crystal & space group & system & observed & method & result \\
\hline
hexagonal GaBNP & No. 187 & uniaxially strained by +2.4% along [11-20], zero transverse strain & - & revPBE+D3(BJ) & strain energy per atom 11.13 meV per atom; uniaxial stress (+ tensile, − compressive) 9.996 GPa \\
LiZn3 & P63/mmc & - & - & revPBE & mean atomic volume 14.2 A^3/atom \\
Ge2Si & P-3m1 & - & - & GGA-PBEsol & mean atomic volume 21.9 A^3/atom \\
orthorhombic HfTiCu$_{2}$Ge$_{2}$ & No. 63 & - & - & GGA-PBE & DOS within ~0.4 eV of E$_{F}$ 0.377 states/eV per atom; total-energy difference E − E(ordered I4mm) 0.862 meV per atom \\
Ir (iridium) & - & - & C44 256 GPa (fcc, 298 K), Poisson's ratio 0.2495 (298 K, quasi-isotropic), longitudinal speed of sound 5380 m/s (fcc, 293 K), transverse speed of sound 3050 m/s, or 3.05 km/s (fcc), Debye temperature 420 K (cubic) & r2SCAN meta-GGA & elastic stiffness coefficient c$_{44}$ 277.0 GPa; polycrystalline Poisson's ratio ν (Hill average) 0.239; isotropic aggregate V$_{P}$ 5.591 km s⁻¹; shear sound speed (polycrystalline) 3.276 km s⁻¹; Debye temperature from elastic constants 445.5 K \\
cubic indium mononitride & - & - & InN (P63mc): Vickers hardness 11.2 GPa & GGA-PBEsol & arithmetic mean of the Voigt and Reuss shear moduli 52.73 GPa; VRH Young's modulus 140.0 GPa; energy difference ΔE with respect to the wurtzite phase 10.72 meV per atom; polycrystalline Poisson's ratio ν (Hill average) 0.328; estimated Vickers hardness (empirical correlation) 7.963 GPa; isotropic aggregate V$_{P}$ 5.460 km s⁻¹ \\
rhombohedral ordered Zr$_{0.4}$Ti$_{0.6}$N & No. 166 & +1.5% shear deformation between [0001] and [1-100] & - & PET-MAD-S 1.6 (machine-learned potential) & strain energy per atom 1.339 meV per atom; shearing stress 2.716 GPa \\
orthorhombic KScHf$_{2}$O$_{6}$ & No. 38 & P = 2.5 GPa & - & r2SCAN meta-GGA & calculated smallest direct gap 4.156 eV \\